Al3AgCa3Ge2 in P-62m, #189 | r2SCAN+rVV10 | density: 3.63 g/cm³ | energy above competing phases: 94 meV/atom | cohesive energy: 3.70 eV/atom | states at Fermi level: 0.27 per eV per atom
α-Hf2O9P2 | G0W0 from r2SCAN | computed band gap by G0W0: 8.08 eV
In2HfBr6 in R-3, (0001) surface | r2SCAN+rVV10 | semilocal electron affinity: 3.72 eV | semilocal ionisation energy: 6.49 eV
antiperovskite Na3OBr | r2SCAN+rVV10 | net magnetic moment: 0.00 μB/atom
TbB in R-3m, (01-18) surface | r2SCAN+D4 | work function: 2.75 eV
HgAg2GeSe4 in Pmn2_1, #31 | DFT-HSE06 | computed band gap: 0.58 eV
GaAu3Sr2 in Cm, #8, non-spin-polarized | DFT-r2SCAN | volume: 24.3 Å³/atom
Mo2NbO6 in P4_2/mnm, #136 | DFT-PBEsol | shear modulus: 107 GPa | Young's modulus: 279 GPa